{"formula": "amorphous HfO2 with 6.7 OH per 100 Å² of surface", "case": "reaction O-H* + Hf(MeCp)2Me2 → O-Hf(MeCp)Me2* + MeCpH (Hf(MeCp)2Me2 = dimethylbis(methylcyclopentadienyl)hafnium) at a full inhibitor layer of acetylacetone (enol) (bound by Hacac + OH* → C5H7O2* + H2O; 3.3 per nm²), 1.19 nm² surface unit cell", "xc": "HSE06-D3(BJ)//r²SCAN+rVV10", "remark": "not checked against measurements; from a constrained structure, not a true saddle; one patch of a glass that a learned potential made", "transition-state energy referenced to the reactants at infinite separation [eV]": 4.16, "reaction barrier from the adsorbed state [eV]": 4.94, "increase in TS energy caused by the inhibitor, relative to the uninhibited surface, each at its best site [eV]": 4.32}
{"formula": "bare TiN(100) surface", "case": "reaction MoCl5 → MoCl4* + Cl* at a full inhibitor layer of isopropanol (bound by iPrOH → C3H7O* + ½ H2; 5.0 per nm²), 1.78 nm² surface unit cell", "xc": "r²SCAN+rVV10", "remark": "not checked against measurements; from a constrained structure, not a true saddle", "transition-state energy referenced to the reactants at infinite separation [eV]": -1.97, "increase in TS energy caused by the inhibitor, relative to the uninhibited surface, each at its best site [eV]": 3.66}
{"formula": "bare (110) face of tungsten", "case": "reaction [C6H5O3P]H* + HfCl4 → [C6H5O3P]HfCl3* + HCl at a full inhibitor layer of phenylphosphonic acid (bound by PhPO3H2 → PC6H6O3* + ½ H2; 2.0 per nm²), 1.48 nm² surface unit cell", "xc": "r²SCAN+rVV10", "remark": "not checked against measurements", "transition-state energy referenced to the reactants at infinite separation [eV]": -0.78, "reaction barrier from the adsorbed state [eV]": 0.74, "ΔE_rxn (separated reactants → adsorbed products) [eV]": -0.87, "ΔE_rxn (separated reactants → separated products) [eV]": -0.35}
{"formula": "amorphous SiO2 with 4.1 OH per 100 Å² of surface", "case": "reaction O-H* + CoCp(CO)2 → O-Co(CO)2* + CpH (CoCp(CO)2 = dicarbonyl(cyclopentadienyl)cobalt) at a full inhibitor layer of bis(dimethylamino)dimethylsilane (bound by SiMe2(NMe2)2 + H* → SiC4H12N* + C2H7N; 2.1 per nm²), 1.45 nm² surface unit cell", "xc": "r²SCAN+rVV10", "remark": "not checked against measurements; one patch of a glass that a learned potential made; the slab has a lower form", "transition-state energy referenced to the reactants at infinite separation [eV]": 1.62, "reaction barrier from the adsorbed state [eV]": 2.28, "increase in TS energy caused by the inhibitor, relative to the uninhibited surface, each at its best site [eV]": 0.51, "ΔE_rxn (separated reactants → adsorbed products) [eV]": 0.76, "ΔE_rxn (separated reactants → separated products) [eV]": 1.93}
{"formula": "bare (0001) face of ruthenium", "case": "reaction [C11H26NSi]* + HfCp(NMe2)3 → NMe2* + [C11H26NSi]Hf(C5H5)(NMe2)2* (HfCp(NMe2)3 = (cyclopentadienyl)tris(dimethylamido)hafnium) at a full inhibitor layer of (dimethylamino)dimethyl(octyl)silane (bound by SiMe2(nOct)(NMe2) → SiC12H28N* + ½ H2; 1.9 per nm²), less one molecule per cell,, 1.57 nm² surface unit cell", "xc": "r²SCAN+rVV10", "remark": "not checked against measurements; from a constrained structure, not a true saddle; the reference layer relaxed to a lower form", "transition-state energy referenced to the reactants at infinite separation [eV]": 2.00, "reaction barrier from the adsorbed state [eV]": 3.33}
{"formula": "bare (111) face of copper", "case": "reaction HfCp(NMe2)3 → Hf(C5H5)(NMe2)2* + NMe2* (HfCp(NMe2)3 = (cyclopentadienyl)tris(dimethylamido)hafnium) at a full inhibitor layer of butyltrihydroxysilane (bound by Si(nBu)(OH)3 → SiC4H11O3* + ½ H2; 5.4 per nm²), less one molecule per cell,, 1.48 nm² surface unit cell", "xc": "r²SCAN+rVV10", "remark": "not checked against measurements; a surface atom is drawn up, over an unknown barrier; from a constrained structure, not a true saddle; the inhibitors move aside, over an unknown barrier; the reference layer relaxed to a lower form", "transition-state energy referenced to the reactants at infinite separation [eV]": 3.84, "reaction barrier from the adsorbed state [eV]": 4.43, "increase in TS energy caused by the inhibitor, relative to the uninhibited surface, each at its best site [eV]": 4.61}